Co5CuNi (R3m) by PET-OMat-S (machine-learned potential) -> energy of formation 0.05 eV/atom
HfS4Ti (Imma) by DFT-PBEsol -> energy of formation -1.46 eV/atom
Ti4Rh4AsP3 (P-43m) by DFT-r2SCAN -> energy of formation -1.07 eV/atom
AlB2Fe2 (P4/mbm) by DFT-PBEsol -> energy of formation -0.43 eV/atom
AuCa3In3Si2 (P-62m) by optB86b-vdW (remark: doubtful: it includes the strain energy of another functional's geometry) -> energy of formation -0.54 eV/atom
FrAgS (Cmcm) by r2SCAN+SOC (remark: doubtful: it includes the strain energy of another functional's geometry) -> energy of formation -0.79 eV/atom
CoIr7Ru4 (C2) by DFT-HSE06 (remark: doubtful: it includes the strain energy of another functional's geometry) -> energy of formation 0.07 eV/atom
AgGaO8SSe (Cm) by DFT-PBEsol -> energy of formation -1.11 eV/atom
MgSn3O4 (C2/m) by rev-vdW-DF2 (remark: doubtful: it includes the strain energy of another functional's geometry) -> energy of formation -1.72 eV/atom
SrBiVO5 (P-1) by DFT-r2SCAN -> energy of formation -2.56 eV/atom
As2BiPd12Sn (P2/m) by DFT-r2SCAN (remark: doubtful: it includes the strain energy of another functional's geometry) -> energy of formation -0.26 eV/atom
CoFe7 (Fm-3m) by AM05 (remark: doubtful: it includes the strain energy of another functional's geometry) -> energy of formation 0.07 eV/atom
BiGeSbTe4 (P2_1/m) by rev-vdW-DF2 -> energy of formation -0.15 eV/atom
TiPd (P4/mmm) by SCAN+rVV10 (remark: doubtful: it includes the strain energy of another functional's geometry) -> energy of formation -0.62 eV/atom
C2Mo3N2Ta (P-6m2) by DFT-PBEsol -> energy of formation -0.56 eV/atom
Ca2SiTe4 (Cmmm) by PBEsol+D3(BJ) (remark: doubtful: it includes the strain energy of another functional's geometry) -> energy of formation -0.75 eV/atom
Sc3Zn4SnSi (P-6) by DFT-HSE06 -> energy of formation -0.53 eV/atom
Cd2STe3Zn2 (Cm) by DFT-PBEsol -> energy of formation -0.41 eV/atom
Au4Mg3Pd2Zn3 (Imm2) by OFR2 (remark: doubtful: it includes the strain energy of another functional's geometry) -> energy of formation -0.47 eV/atom
NbO6Sr2Ta (Fm-3m) by DFT-HSE06 (remark: doubtful: it includes the strain energy of another functional's geometry) -> energy of formation -2.90 eV/atom
Ti7Co6 (R-3m) by vdW-DF-C09 (remark: doubtful: it includes the strain energy of another functional's geometry) -> energy of formation -0.40 eV/atom
PtScSn (P-62m) by DFT-HSE06 (remark: doubtful: it includes the strain energy of another functional's geometry) -> energy of formation -1.18 eV/atom
CoCuP2Sr2 (P-6m2) by DFT-r2SCAN -> energy of formation -0.81 eV/atom
PtSe8SnTi2 (C2/m) by r2SCAN+SOC (remark: doubtful: it includes the strain energy of another functional's geometry) -> energy of formation -0.80 eV/atom